Within HSE06 on r2SCAN geometries, an O atom (neighbours In at 2.03 Å (which has 6 O), In at 2.06 Å (4 O), In at 2.39 Å (6 O), In at 2.42 Å (6 O); 2.51 Å from the defect) at an O vacancy holding two H (charge 0; as two H on metals; the missing O was bonded to 3 In; nearest metals In at 1.9 Å, In at 2.1 Å, In at 2.1 Å, In at 3.7 Å and In at 3.7 Å) in amorphous In-Ga oxide (In:Ga = 3:1) (remark: such values missed their lab check; a learned potential made the glass) is found to have a NQCC C_Q for ¹⁷O of 2.98 MHz and an asymmetry η<sub>Q</sub> of the quadrupole coupling tensor of 0.85. Zn(C<sub>2</sub>H<sub>5</sub>)* + RuOF<sub>4</sub>* → Zn(C<sub>2</sub>H<sub>5</sub>)F* + RuOF<sub>3</sub>* on Ru(0001) was studied in r2SCAN+rVV10//rev-vdW-DF2 (remark: the same calculation in rev-vdW-DF2 missed its lab check; a lower minimum lies just before the saddle), where its E<sub>a</sub> relative to separately adsorbed reactants equals 0.17 eV. The reaction [C2H3O2]* + MoOCl4 → Cl* + [C2H3O2]MoOCl3* at a full inhibitor layer of acetic acid (bound by AcOH + OH* → C2H3O2* + H2O; 5.4 per nm²) on a-Al<sub>2</sub>O<sub>3</sub> slab with 7.2 surface OH per nm² (surface cell area 1.11 nm²) was studied in r2SCAN+rVV10 (remark: an unconfirmed saddle; one patch of a glass that a learned potential made; other bonds change too; the reference layer relaxed to a lower form; the slab has a lower form), where its reacting Mo···O separation at the transition state equals 2.30 Å, its reacting Cl···Al separation at the transition state equals 2.29 Å, its reacting Mo···Cl separation at the transition state equals 3.60 Å and its reacting O···Al separation at the transition state equals 2.54 Å. BaTiO<sub>3</sub> (perovskite, 8 f.u. cell, 6 Ca in place of Ba) (monodomain at 0 K and constant strain, one unstressed quasi-random configuration, SG P42mc, pseudocubic lattice parameters a ≤ b ≤ c) was studied in DFT-LDA (remark: the same calculation in r2SCAN+rVV10 missed its lab check; the perovskite cell's tilts and polarity may come from its cation order; the cell is polar, so this may be a frozen ferroelectric's response), where its average total (electronic + ionic) dielectric constant equals 132, its static ε<sub>r</sub> (E ∥ a) equals 176, its ε<sub>b</sub>(0) equals 176 and its zero-frequency relative permittivity for E ∥ c equals 43.4.